Computed values

Task: estimate the harmonic transition-state theory on r2SCAN+rVV10//rev-vdW-DF2 result for the reaction MoCp2* + O* → Mo(Cp)* + cyclo[CH(O)CHCHCHCH]* on Mo(111) (remark: the same calculation in rev-vdW-DF2 missed its lab check on barriers; only an estimate, as no saddle converged).
Answer: log10 of the forward rate constant in s⁻¹ (200 °C, per site at unit coverages) -11.2, log10 of the forward rate constant in s⁻¹ (300 °C, per site at unit coverages) -7.0, log10 of the forward rate constant in s⁻¹ (400 °C, per site at unit coverages) -4.1 and log10 of the backward rate constant in s⁻¹ (300 °C, per site at unit coverages) 0.9

Task: estimate the harmonic transition-state theory on optB88-vdW//rev-vdW-DF2 result for CH$_{3}$CCH(ads) → CH$_{3}$CC(ads) + H(ads) on Si-terminated PtSi(011) (axes b < a < c) (remark: the same calculation in rev-vdW-DF2 missed its lab check on barriers).
Answer: log10 of the forward rate constant in s⁻¹ (200 °C) -5.2, log10 of the forward rate constant in s⁻¹ (300 °C) -1.7, log10 of the forward rate constant in s⁻¹ (400 °C) 0.7, log10 of the backward rate constant in s⁻¹ (300 °C, per site at unit coverages) -0.1 and log10 of the reaction probability per collision from the gas (300 °C) -0.4

Q: What does harmonic transition-state theory on RPBE//rev-vdW-DF2 give for the reaction Ti(Cp)* → Ti* + (Cp)* on Al-terminated γ-TiAl(110)?
A: The log10 of the forward rate constant in s⁻¹ (200 °C) is -13.4, the log10 of the forward rate constant in s⁻¹ (300 °C) is -8.8, the log10 of the forward rate constant in s⁻¹ (400 °C) is -5.6 and the log10 of the backward rate constant in s⁻¹ (300 °C, per site at unit coverages) is 9.6.

Q: What does harmonic transition-state theory on r2SCAN+rVV10//rev-vdW-DF2 give for the reaction Al(hfac)(CH3)* → Al(hfac)* + CH3* on Rh(211) (hfac: hexafluoroacetylacetonate) (remark: the same calculation in rev-vdW-DF2 missed its lab check on barriers; the slab's lower magnetic state isn't used)?
A: The log10 of the forward rate constant in s⁻¹ (200 °C) is 12.4, the log10 of the forward rate constant in s⁻¹ (300 °C) is 12.5, the log10 of the forward rate constant in s⁻¹ (400 °C) is 12.5 and the log10 of the backward rate constant in s⁻¹ (300 °C, per site at unit coverages) is 8.5.

Task: estimate the harmonic transition-state theory on rev-vdW-DF2 result for cyclo[C(CH$_{3}$)CH$_{2}$CH$_{2}$CH$_{2}$CH]* → cyclo[C(CH$_{3}$)CH$_{2}$CH$_{2}$CHCH]* + H* on Ir(211) (remark: this method missed its lab check on barriers).
Answer: log10 of the forward rate constant in s⁻¹ (200 °C) 11.1, log10 of the forward rate constant in s⁻¹ (300 °C) 11.5, log10 of the forward rate constant in s⁻¹ (400 °C) 11.8, log10 of the backward rate constant in s⁻¹ (300 °C, per site at unit coverages) 4.8 and log10 of the reaction probability per collision from the gas (300 °C) 0.0

Q: What does harmonic transition-state theory on r2SCAN+rVV10//rev-vdW-DF2 give for the Langmuir–Hinshelwood reaction between MoF$_{2}$* and H* giving MoF* and HF* on Mo/N-terminated beta-Mo$_{2}$N(001) (remark: the same calculation in rev-vdW-DF2 missed its lab check on barriers)?
A: The log10 of the forward rate constant in s⁻¹ (200 °C, per site at unit coverages) is -7.0, the log10 of the forward rate constant in s⁻¹ (300 °C, per site at unit coverages) is -3.2, the log10 of the forward rate constant in s⁻¹ (400 °C, per site at unit coverages) is -0.6 and the log10 of the backward rate constant in s⁻¹ (300 °C, per site at unit coverages) is 11.9.

Task: estimate the harmonic transition-state theory on RPBE//rev-vdW-DF2 result for the reaction WOI* → WO* + I* on W(110).
Answer: log10 of the forward rate constant in s⁻¹ (200 °C) 8.7, log10 of the forward rate constant in s⁻¹ (300 °C) 9.4, log10 of the forward rate constant in s⁻¹ (400 °C) 9.8 and log10 of the backward rate constant in s⁻¹ (300 °C, per site at unit coverages) 12.6

Q: What does harmonic transition-state theory on rev-vdW-DF2 give for Ir(CH$_{2}$CHCH$_{2}$)(CO)$_{3}$* dissociation into Ir(CO)$_{3}$* and CH$_{2}$CHCH$_{2}$* on the Al/Ir-terminated IrAl(110) surface (remark: this method missed its lab check on barriers)?
A: The log10 of the forward rate constant in s⁻¹ (200 °C) is 9.1, the log10 of the forward rate constant in s⁻¹ (300 °C) is 10.0, the log10 of the forward rate constant in s⁻¹ (400 °C) is 10.6, the log10 of the backward rate constant in s⁻¹ (300 °C, per site at unit coverages) is 5.1 and the log10 of the reaction probability per collision from the gas (300 °C) is 0.0.

Q: What does harmonic transition-state theory on optB88-vdW//rev-vdW-DF2 give for *SiH$_{2}$N(C(CH$_{3}$)(NCH$_{3}$))(CH$_{3}$) → *Me-amd + *SiH$_{2}$ on CoSi(100) (Co/Si-term.) (Me-amd: N,N'-dimethylacetamidinate) (remark: the same calculation in rev-vdW-DF2 missed its lab check on barriers)?
A: The log10 of the forward rate constant in s⁻¹ (200 °C) is 9.6, the log10 of the forward rate constant in s⁻¹ (300 °C) is 10.1, the log10 of the forward rate constant in s⁻¹ (400 °C) is 10.5 and the log10 of the backward rate constant in s⁻¹ (300 °C, per site at unit coverages) is 9.3.

Q: What does harmonic transition-state theory on rev-vdW-DF2 give for the surface reaction CF$_{2}$C(O)O_ads → CFC(O)O_ads + F_ads on single-crystal Ru(0001) (remark: this method missed its lab check on barriers)?
A: The log10 of the forward rate constant in s⁻¹ (200 °C) is 8.5, the log10 of the forward rate constant in s⁻¹ (300 °C) is 9.3, the log10 of the forward rate constant in s⁻¹ (400 °C) is 9.8 and the log10 of the backward rate constant in s⁻¹ (300 °C, per site at unit coverages) is 6.0.

Task: estimate the harmonic transition-state theory on r2SCAN+rVV10//rev-vdW-DF2 result for the formation of Ta(NH$_{2}$)Cl$_{4}$* and HCl* from Ta(NH$_{2}$)Cl$_{5}$* and H* on the nitrogen-terminated (10-11) facet of ε-TaN (remark: the same calculation in rev-vdW-DF2 missed its lab check on barriers; only an estimate, as no saddle converged; a reactant or product has no intact minimum).
Answer: log10 of the forward rate constant in s⁻¹ (200 °C, per site at unit coverages) -25.7, log10 of the forward rate constant in s⁻¹ (300 °C, per site at unit coverages) -18.8 and log10 of the forward rate constant in s⁻¹ (400 °C, per site at unit coverages) -14.0

Task: estimate the harmonic transition-state theory on r2SCAN+rVV10//rev-vdW-DF2 result for CH$_{3}$NH(ads) → CH$_{3}$N(ads) + H(ads) on Al-terminated RuAl(100) (remark: the same calculation in rev-vdW-DF2 missed its lab check on barriers).
Answer: log10 of the forward rate constant in s⁻¹ (200 °C) 0.2, log10 of the forward rate constant in s⁻¹ (300 °C) 2.6, log10 of the forward rate constant in s⁻¹ (400 °C) 4.3 and log10 of the backward rate constant in s⁻¹ (300 °C, per site at unit coverages) 7.9

Task: estimate the harmonic transition-state theory on rev-vdW-DF2 result for the elementary step Al(CH$_{3}$CH(CH$_{2}$)CH$_{3}$)3* + ScBr$_{3}$* → Al(CH$_{3}$CH(CH$_{2}$)CH$_{3}$)3Br* + ScBr$_{2}$* on Al$_{3}$Sc(111) with mixed Al/Sc termination (remark: this method missed its lab check on barriers; no saddle was found on the path).
Answer: log10 of the forward rate constant in s⁻¹ (200 °C, per site at unit coverages) 0.9, log10 of the forward rate constant in s⁻¹ (300 °C, per site at unit coverages) 3.3, log10 of the forward rate constant in s⁻¹ (400 °C, per site at unit coverages) 5.0 and log10 of the backward rate constant in s⁻¹ (300 °C, per site at unit coverages) 12.1

Q: What does harmonic transition-state theory on rev-vdW-DF2 give for the surface reaction CH$_{3}$NHCH$_{2}$CH_ads → CH$_{3}$NHCH$_{2}$C_ads + H_ads on single-crystal Ni(111) (remark: this method missed its lab check on barriers)?
A: The log10 of the forward rate constant in s⁻¹ (200 °C) is 9.7, the log10 of the forward rate constant in s⁻¹ (300 °C) is 10.4, the log10 of the forward rate constant in s⁻¹ (400 °C) is 10.8 and the log10 of the backward rate constant in s⁻¹ (300 °C, per site at unit coverages) is 7.8.

Task: estimate the harmonic transition-state theory on rev-vdW-DF2 result for the elementary step CH$_{3}$OH* → CH$_{3}$O* + H* on the Ni-terminated (100) surface of δ-Ni$_{2}$Si (axes b < a < c) (remark: this method missed its lab check on barriers).
Answer: log10 of the forward rate constant in s⁻¹ (200 °C) 4.6, log10 of the forward rate constant in s⁻¹ (300 °C) 5.9, log10 of the forward rate constant in s⁻¹ (400 °C) 6.9, log10 of the backward rate constant in s⁻¹ (300 °C, per site at unit coverages) 3.0 and log10 of the reaction probability per collision from the gas (300 °C) -3.3

Task: estimate the harmonic transition-state theory on optB88-vdW//rev-vdW-DF2 result for SiH$_{2}$OCH(CH$_{3}$)$_{2}$* dissociation to CH$_{3}$CH(CH$_{3}$)O* and SiH$_{2}$* on the silicon-terminated (021) surface of C49-phase TiSi$_{2}$ (a < c < b setting) (remark: the same calculation in rev-vdW-DF2 missed its lab check on barriers).
Answer: log10 of the forward rate constant in s⁻¹ (200 °C) 8.8, log10 of the forward rate constant in s⁻¹ (300 °C) 9.5, log10 of the forward rate constant in s⁻¹ (400 °C) 9.9 and log10 of the backward rate constant in s⁻¹ (300 °C, per site at unit coverages) 6.6

Task: estimate the harmonic transition-state theory on rev-vdW-DF2 result for the reaction Ti(N(CH3)2)2(NH3)Cl* → Ti(N(CH3)2)2(NH3)* + Cl* on N/Ti-terminated TiN(100) (remark: this method missed its lab check on barriers).
Answer: log10 of the forward rate constant in s⁻¹ (200 °C) 5.2, log10 of the forward rate constant in s⁻¹ (300 °C) 6.5, log10 of the forward rate constant in s⁻¹ (400 °C) 7.5 and log10 of the backward rate constant in s⁻¹ (300 °C, per site at unit coverages) 12.0

Q: What does harmonic transition-state theory on rev-vdW-DF2 give for the reaction CH2NH* → CHNH* + H* on Si-terminated Mo5Si3(110) (remark: this method missed its lab check on barriers)?
A: The log10 of the forward rate constant in s⁻¹ (200 °C) is 2.4, the log10 of the forward rate constant in s⁻¹ (300 °C) is 4.3, the log10 of the forward rate constant in s⁻¹ (400 °C) is 5.7, the log10 of the backward rate constant in s⁻¹ (300 °C, per site at unit coverages) is 4.8 and the log10 of the reaction probability per collision from the gas (300 °C) is 0.0.

Task: estimate the harmonic transition-state theory on RPBE//rev-vdW-DF2 result for the reaction SiH3F* → SiH2F* + H* on Si-terminated hexagonal MoSi2(10-11) (remark: the saddle is mainly another motion than the bond's breaking; the reactant is unbound in this method, so this means little).
Answer: log10 of the forward rate constant in s⁻¹ (200 °C) 8.4, log10 of the forward rate constant in s⁻¹ (300 °C) 9.0 and log10 of the forward rate constant in s⁻¹ (400 °C) 9.4

Task: estimate the harmonic transition-state theory on rev-vdW-DF2 result for the surface reaction AlI* ⟶ Al* + I* on the Al/Rh-terminated RhAl(110) slab (remark: this method missed its lab check on barriers).
Answer: log10 of the forward rate constant in s⁻¹ (200 °C) 7.6, log10 of the forward rate constant in s⁻¹ (300 °C) 8.4, log10 of the forward rate constant in s⁻¹ (400 °C) 9.0, log10 of the backward rate constant in s⁻¹ (300 °C, per site at unit coverages) 8.4 and log10 of the reaction probability per collision from the gas (300 °C) 0.0

Task: estimate the harmonic transition-state theory on RPBE//rev-vdW-DF2 result for the reaction cyclo[C(CH2CH3)(SiH)CHCHCHCH]* → (EtCp)* + SiH* on Si-terminated IrSi(011) (axes b < a < c) (remark: no saddle, as the path falls straight to the products).
Answer: log10 of the forward rate constant in s⁻¹ (200 °C) 8.8, log10 of the forward rate constant in s⁻¹ (300 °C) 9.5, log10 of the forward rate constant in s⁻¹ (400 °C) 10.0 and log10 of the backward rate constant in s⁻¹ (300 °C, per site at unit coverages) 7.6

Q: What does harmonic transition-state theory on rev-vdW-DF2 give for SiCl$_{2}$I(ads) → SiClI(ads) + Cl(ads) on Si-terminated NbSi$_{2}$(10-12) (remark: this method missed its lab check on barriers)?
A: The log10 of the forward rate constant in s⁻¹ (200 °C) is 9.4, the log10 of the forward rate constant in s⁻¹ (300 °C) is 10.0, the log10 of the forward rate constant in s⁻¹ (400 °C) is 10.4 and the log10 of the backward rate constant in s⁻¹ (300 °C, per site at unit coverages) is 7.4.

Q: What does harmonic transition-state theory on RPBE//rev-vdW-DF2 give for the reaction SiH3OH* → SiH3* + OH* on Si-terminated Mo3Si(110)?
A: The log10 of the forward rate constant in s⁻¹ (200 °C) is 8.5, the log10 of the forward rate constant in s⁻¹ (300 °C) is 9.2, the log10 of the forward rate constant in s⁻¹ (400 °C) is 9.7, the log10 of the backward rate constant in s⁻¹ (300 °C, per site at unit coverages) is 10.5 and the log10 of the reaction probability per collision from the gas (300 °C) is -0.5.